Calculated properties

Formula, Symmetry, Case, Functional, Remark, Result
cubic rhodium, No. 225, "Mn_Rh + O_i defect complex, 108-site supercell, 1.81 Å apart, sharing no host neighbours, O beside 3 Rh", PBEsol on rescaled r2SCAN geometries, not checked against measurements, binding energy (positive for attraction) 0.808 eV
cubic ruthenium aluminide, No. 221, "N_i–N_i defect pair, CsCl type structure, 108-site supercell, 3.02 Å apart, sharing 2 host neighbours, each N beside 2 Al and 4 Ru", RPBE on rescaled r2SCAN geometries, not checked against measurements, binding energy (positive for attraction) -0.193 eV
Ru, P63/mmc, "F-F pair (F off-centre on a vacant Ru site), 96-site supercell, 2.34 Å apart, on lattice sites 2.65 Å apart, sharing no host neighbours, one F beside 2 Ru, one F beside 3 Ru", r2SCAN, this method missed its lab check on indium's pairs in Cu and Ag; may include binding to the vacancy beside F, binding energy (positive for attraction) 1.421 eV
one Cr atom adsorbed on 2% biaxially tensile-strained free-standing pristine monolayer h-BN, -, -, rev-vdW-DF2 on r2SCAN+rVV10 geometries, the same calculation in r2SCAN+rVV10 missed its lab check, "E_ads at the most favorable site, referenced to the isolated atom, positive for binding 0.27 eV; saddle-point energy for passing through, measured from the free-atom limit 5.06 eV"
cubic molybdenum, No. 229, "Cl_Mo + N_i defect complex, 108-site supercell, 3.79 Å apart, sharing no host neighbours, N beside 6 Mo", r2SCAN, "not checked against measurements; the interaction reaches far, so further shells and periodic images may matter", binding energy (positive for attraction) 0.316 eV
single Nb atom on freestanding 1T-TiS₂ monolayer with one S vacancy in the top S layer, -, -, HSE06+rVV10 on r2SCAN+rVV10 geometries, the same calculation in r2SCAN+rVV10 missed its lab check; a lower state that displaces an atom of the sheet isn't counted; a site away from the opening is lower, "E_ads at the most favorable site, referenced to the isolated atom, positive for binding 5.38 eV; energy change from an adatom on the pristine sheet to the most stable site 0.03 eV"
one Ta atom on free-standing monolayer 1T-SnS2 with one S vacancy in the upper face, -, -, r2SCAN+rVV10, "this method missed its lab check; may not be converged; at its deepest site the atom has taken the place of one Sn, which it pushed off", "E_ads at the most favorable site, referenced to the isolated atom, positive for binding 9.02 eV; formation energy at the most stable site, referenced to bulk Ta -0.71 eV; energy change from an adatom on the pristine sheet to the most stable site -1.96 eV"
one Y atom on free-standing monolayer 1H-MoTe2 with O in place of one Te of the upper face, -, -, HSE06+rVV10 on r2SCAN+rVV10 geometries, "the same calculation in r2SCAN+rVV10 missed its lab check; at its deepest site the atom has taken the place of one Mo, which it pushed off", "E_ads at the most favorable site, referenced to the isolated atom, positive for binding 5.49 eV; energy change from an adatom on the pristine sheet to the most stable site -3.48 eV"
cubic copper, No. 225, "substitutional Mg-P pair (both on Cu sites), 108-site supercell", RPBE on rescaled r2SCAN geometries, the same calculation in r2SCAN missed its lab check on indium's pairs in Cu and Ag, binding energy of the lowest-energy configuration found (positive = attractive) 0.064 eV
cubic cobalt, No. 225, "Ti_Co + C_i defect complex, 108-site supercell, 2.05 Å apart, sharing 4 host neighbours, C beside 5 Co", r2SCAN, not checked against measurements; r2SCAN overstates cobalt's moment, binding energy (positive for attraction) 0.304 eV
one Cd atom on substrate-free monolayer 1H-WSe₂ with a W-centred vacancy including three of its first-shell Se atoms (cut from the top face), -, -, RPBE on r2SCAN+rVV10 geometries, the same calculation in r2SCAN+rVV10 missed its lab check, "E_ads at the most favorable site, referenced to the isolated atom, positive for binding 0.20 eV; saddle-point energy for passing through, measured from the free-atom limit 0.25 eV; energy change from an adatom on the pristine sheet to the most stable site -0.35 eV; saddle-point energy for permeation through the sheet, relative to an adatom on the pristine sheet 0.11 eV"
tetragonal copper dialuminide, No. 140, "C_i-F_i defect pair, θ phase structure, 96-site supercell, 3.10 Å apart, sharing no host neighbours, C beside 4 Al, F beside 2 Al", PBEsol on rescaled r2SCAN geometries, "not checked against measurements; the interaction reaches far, so further shells and periodic images may matter", binding energy (positive for attraction) 0.223 eV